formula, symmetry, system, theory, remark, substitution energy [eV]
rhombohedral In₄GaAlN₆, R3, "substitutional O impurity at the N site (next to 4 In), 1 of 12 replaced", r2SCAN, -, -2.1
triclinic Zr₂Cu₂P₃, P1̄, "substitutional O impurity at the P site (next to 4 Cu and 3 Zr), 1 of 12 replaced", r2SCAN, -, -1.4
cubic NaBa₄B₃N₆, Im3̄m, "substitutional C impurity at the N site, 1 of 12 replaced", HSE06, "doubtful: the run may have ended in a false, metastable or unconverged electronic or spin state", 4.1
tetragonal NbMoSn₄, I4/mcm, "substitutional Bi impurity at the Sn site, 1 of 16 replaced", SevenNet-l3i5 (machine-learned potential), -, 0.5
rock-salt ZrC, Fm-3m, "Mn substituting for Zr, 1 in 16", r2SCAN+rVV10, doubtful: it includes the strain energy of another functional's geometry, 3.8
rhombohedral InSe, -, "substitutional Al impurity at the Se site (site 2 of 2), 1 of 14 replaced", HSE06+D3(BJ), doubtful: it includes the strain energy of another functional's geometry, 3.9
B20 NiSi, -, "substitutional Rh impurity at the Ni site, 1 of 16 replaced", r2SCAN, -, -0.9
orthorhombic La₄SbSe₃, Pmmm, "substitutional S impurity at the Se site (site 2 of 2), 1 of 12 replaced", r2SCAN+D3(BJ)-ATM, doubtful: it includes the strain energy of another functional's geometry, -0.3
delafossite AgInO2, R-3m, "Tl substituting for In, 1 in 7", PBEsol, -, 2.4
orthorhombic Fe₃Co₄NiB₄, Cmm2, "substitutional Mn impurity at the Fe site (next to 4 B, 8 Co, 1 Fe and 2 Ni), 1 of 9 replaced", r2SCAN, -, -0.2
rhombohedral ordered HfGa₀.₅Al₁.₅, R3̄m, "substitutional Zr impurity at the Hf site, 1 of 8 replaced", PET-OMat-S (machine-learned potential), -, -0.3
orthorhombic MgZn₂O₃, Amm2, "substitutional Sn impurity at the Zn site (site 3 of 4), 1 of 8 replaced", HSE06, doubtful: it includes the strain energy of another functional's geometry, 2.7
rhombohedral Sc₂FeCo₃, R3̄m, "substitutional Ti impurity at the Sc site, 1 of 8 replaced", MACE-MPA-0 (machine-learned potential), -, 0.1
monoclinic ordered NbAs₀.₅P₀.₅, Pc, "substitutional Hf impurity at the Nb site (next to 1 As and 5 P), 1 of 16 replaced", HSE06, doubtful: it includes the strain energy of another functional's geometry, -0.1
tetragonal HfRhNi₂, P4/mmm, "substitutional Ir impurity at the Rh site, 1 of 8 replaced", SevenNet-l3i5 (machine-learned potential), -, 0.2
FePdNi6, P-6m2, "Mn substituting for Ni (site 1 of 2), 1 in 18", HSE06, doubtful: it includes the strain energy of another functional's geometry, -0.9
monoclinic Cd₃Hg₂Se₂Te₃, Cm, "substitutional Sb impurity at the Te site (next to 4 Cd), 1 of 9 replaced", PBEsol, -, 1.4
trigonal Ti₁₀Ge₇, P3̄1m, "substitutional vanadium impurity at the Ti site (site 2 of 3), 1 of 20 replaced", HSE06, -, 0.2
rhombohedral Ga₇P₄As₂Sb, R3m, "substitutional In impurity at the Ga site (site 3 of 7), 1 of 21 replaced", HSE06, -, 0.4
chalcopyrite CuBSe2, I-42d, "Pt substituting for Cu, 1 in 10", r2SCAN+rVV10, doubtful: it includes the strain energy of another functional's geometry, 1.5
tetragonal YV₂Pd₉, P4/mmm, "substitutional Ag impurity at the Pd site (site 2 of 4), 1 of 18 replaced", PBEsol, -, 0.8
MgIn7, Fm-3m, "Cd substituting for Mg, 1 in 4", r2SCAN, -, 0.4
triclinic Cd₂Zn₅Te₇, P1, "substitutional Cu impurity at the Zn site (site 2 of 5), 1 of 10 replaced", r2SCAN+D3(BJ)-ATM+SOC, doubtful: it includes the strain energy of another functional's geometry, 1.2
rhombohedral Al₈C₃N₄, R3̄m, "substitutional Be impurity at the Al site (next to 3 C), 1 of 24 replaced", SevenNet-0 (machine-learned potential), -, 0.8